When Ge₃Se₄SiTh₄ (C2/m, monoclinic) is calculated with HISS (remark: doubtful: the cell and its end members may not have kept one structure), the mixing enthalpy with respect to I4/mmm ThSiSe and I4/mmm ThGeSe is 1.233 meV per atom.